DFT results

compound; symmetry; case; theory; BSE core-exciton binding energy of the first O K-edge peak [eV]; linear dichroism in O K-edge XAS [Mb]
monoclinic VLaO4; -; element: O; BSE on r2SCAN; 2.6; 2.79
YAB (YAl3B4O12); -; element: O, site: O1; BSE on r2SCAN; 2.2; 2.44
triclinic Li2Rb2GeO4; P-1; element: O, site: O2; BSE on r2SCAN; 1.9; 4.22